DFT results

| compound | space group | case | method | remark | result | measured |
|---|---|---|---|---|---|---|
| Mn1 S1 | P6_3/mmc | on the lattice of MnSe | DFT (LDA) | - | largest local spin magnetic moment μ_spin 3.375 μ_B | unstrained Mn1 S1 (α, Fm-3m): ordered moment = 5 μB (for Mn, low temperature, neutron diffraction) |
| Eu1 Pd2 Sn2 | P4/nmm | -0.75% biaxial strain in the (100) plane | DFT-PBEsol | - | largest local spin magnetic moment μ_spin 6.517 μ_B; E_strained − E_unstrained 1.099 meV atom⁻¹; direction-averaged in-plane stress σ_ip (positive for tension) -1.050 GPa | - |
| Mn1 Pb1 S3 | P6_3mc | - | DFT-HSE06 | - | largest local spin magnetic moment μ_spin 3.389 μ_B | - |
| Ni3 O6 S1 | R3 | +1.5% biaxial strain in the (0001) plane | LDA+U | not the ground state | largest local spin magnetic moment μ_spin 1.706 μ_B | - |
| Bi1 Mn1 O3 | R3 | - | DFT-PBEsol | not the ground state; doubtful: the cells may differ in a second way, such as a distortion that only some of them made, so their differences needn't come from the stated change | largest local spin magnetic moment μ_spin 3.635 μ_B | Bi1 Mn1 O3 (monoclinic perovskite, C2): ordered moment = 3.2 μB (for Mn, 20 K, neutron powder diffraction) |
| As1 Fe1 O6 Pb2 | Fm-3m | at 5 GPa | PW91 | - | largest local spin magnetic moment μ_spin 3.891 μ_B | - |
| Ag2 Fe5 Na6 O10 | P1 | - | PBE+U | - | largest local spin magnetic moment μ_spin 3.730 μ_B | - |
| F4 K2 Mn1 | I4/mmm | - | DFT-PBEsol | - | largest local spin magnetic moment μ_spin 4.067 μ_B | ordered moment = 4.54 μB (K2NiF4 type, single crystal, for Mn, 4.2 K, neutron scattering) |
| Ag1 Cu2 Ni1 | P-3m1 | - | WC | doubtful | largest local spin magnetic moment μ_spin 0.234 μ_B | - |
| S1 V1 | Cmcm | on the lattice of VSe | DFT-PBEsol | - | largest local spin magnetic moment μ_spin 2.189 μ_B | - |
| Se8 V1 W1 Zr2 | - | two-dimensional (2D) nanosheet | DFT-r2SCAN | not the ground state; doubtful | largest local spin magnetic moment μ_spin 1.565 μ_B | - |
| Ag2 Al1 Co1 | P3m1 | - | TPSS | doubtful | largest local spin magnetic moment μ_spin 1.330 μ_B | - |